compound  symmetry  theory  result
Mo$_2$Ti$_4$C$_3$P$_3$  C2/c, No. 15  DFT (r2SCAN)  formation enthalpy -0.93 eV atom⁻¹
RuMnTa$_6$  I4/mmm, No. 139  DFT (r2SCAN)  formation enthalpy -0.16 eV atom⁻¹
SnPd$_{15}$Sc$_4$  P4/mmm, No. 123  DFT (r2SCAN)  avg. Bader charge (Sc) 1.66 e; avg. Bader charge (Pd) -0.50 e; avg. Bader charge (Sn) 0.88 e
Ba2CaGa3Sn4  P-4m2  DFT (r2SCAN)  electric field gradient (EFG) V$_{zz}$ at barium nuclei -3.61 ×10²¹ V/m²; (V$_{xx}$ − V$_{yy}$)/V$_{zz}$ at the Ba site 0.93; abs(C$_Q$) for Ba 20.6 MHz; highest pure quadrupole resonance frequency of barium 11.7 MHz; electric field gradient (EFG) V$_{zz}$ at calcium nuclei -1.72 ×10²¹ V/m²; (V$_{xx}$ − V$_{yy}$)/V$_{zz}$ at the Ca site 0.00